| compound | space group | method | remark | energy of mixing from YPb3 and SrPb3 in the Pm-3m structure [meV/atom] |
|---|---|---|---|---|
| SrYPb6 | Fm-3m | DFT-PBEsol | doubtful | 1.645 |